The (110) surface of TaNbMoCr (F-43m) (6.6 Å film) was studied in DFT (r2SCAN), where its calculated band gap equals 0.00 eV. A (101) film of Ca4PtAu (about 12 Å thick ({111} on the underlying cubic axes), with Sr for the outermost Ca) was studied in HSEsol+SOC, where its workfunction equals 2.51 eV. Hf2Fe3Sn (10-10) (#194) (8.8 Å thick) was studied in r2SCAN+SOC, where its average DOS within approximately ±0.2 eV of the Fermi level equals 0.619 states/eV per atom, its max. atomic spin moment ms equals 2.833 μ_B and its maximum absolute local orbital moment equals 0.070 μ_B. Within vdW-DF2, Rh6Zn5B (001) (#71) (12.2 Å thick) is found to have an average DOS within approximately ±0.2 eV of the Fermi level of 0.617 states/eV per atom.